Calculated properties

CsTlSiF6 (space group P312)
functional: r2SCAN with spin–orbit coupling
valence spin splitting: 10 meV
conduction spin splitting: 0.00 meV